| Formula | Space group | System | Functional | Remark | Electronic density of states at the Fermi energy, N(EF) [states/(eV atom)] |
|---|---|---|---|---|---|
| Mo | Im-3m | randomly placed Al atoms on Mo sites, 6.0 per 100 lattice sites | DFT (PBEsol) | - | 0.55 |
| TiN | Fm-3m | suspended (100)-oriented film, 0.21 nm in thickness,, 1 monolayer | PBEsol on rescaled r²SCAN geometries | - | 0.994 |
| Al | Fm-3m | suspended (111)-oriented film, 2.3 nm in thickness,, 10 ML thick | r2SCAN meta-GGA | - | 0.365 |
| WC | P-6m2 | suspended (0001)-oriented film, 2.98 nm in thickness,, 21 atomic planes thick, tungsten outermost on each side | PBEsol on rescaled r²SCAN geometries | - | 0.190 |
| Co | P63/mmc | free-standing 0.87 nm diameter [2-1-10] nanowire, 14 atoms per repeat | RPBE on rescaled PBEsol geometries | - | 1.13 |
| NiAl | Pm-3m | O atoms dispersed at random in the lattice interstices, concentration of 6.1 per 100 host sites | DFT (PBEsol) | not fully relaxed | 0.39 |
| NiSi | Pnma | freestanding 0.74-nm-diameter nanowire oriented along the [001] direction, 20-atom Ni10Si10 repeat unit | PBEsol on rescaled r²SCAN geometries | partly reconstructed from the ideal cut | 0.600 |
| Al3Zr | Pm-3m | random substitution of zirconium by aluminum, 5.8 defects per 100 lattice sites, i.e. 23% of the Zr sublattice | r²SCAN on PBEsol geometries | - | 0.35 |